We ran PBEsol on HSE06 geometries on a nearest-neighbor O_i–W_Hf pair in monoclinic HfO2 (charge -1, spin 1/2, about C1 symmetry, nucleus: Hf with 7 O at 2.03 to 2.32 Å, 3.4 Å from the atom with the most spin, mean of 2 alike) (remark: hardly checked against measurements for such a metal; the isotropic part lacks core polarization) and found that its A_iso(¹⁷⁷Hf) is 11.8 MHz and its ¹⁷⁷Hf dipolar HFC A_dip (A∥ = A_iso + 2A_dip) is 0.53 MHz. We ran PBEsol on HSE06 geometries on F on O's site next to Ga on Hf's site in HfZrO4 (space group Pc) (polar orthorhombic phase, Hf and Zr in alternate (001) planes, charge -1, spin 1/2, on the O site with 2 Hf and 1 Zr at a mean 2.11 Å, about C1 symmetry, nucleus: Hf with 7 O at 2.04 to 2.26 Å, 3.5 Å from the atom with the most spin) (remark: this charge is never the stable one; the isotropic part lacks core polarization) and found that its A_iso(¹⁷⁷Hf) is 6.15 MHz and its ¹⁷⁷Hf dipolar HFC A_dip (A∥ = A_iso + 2A_dip) is 0.59 MHz.